Within hybrid DFT (HSE06), Y_Hf-Zr_Hf in monoclinic HfO2 (space group P21/c) (charge +1, spin 1, about C1 symmetry, nucleus: O with 3 Hf at 2.06 to 2.16 Å, 2.6 Å from the atom with the most spin) is found to have an isotropic hyperfine parameter a for ¹⁷O of -8.06 MHz, an axial component of the ¹⁷O hyperfine tensor, (A∥ − A_iso)/2 of -7.78 MHz, an electric quadrupole interaction constant eQV_zz/h of O-17 of -1.32 MHz, an asymmetry parameter of the electric-field-gradient (EFG) tensor of 0.75, a net spin within the atom's Voronoi cell of 0.090 electrons and a spin-up minus spin-down s occupation in the atom's PAW sphere of 0.003 electrons.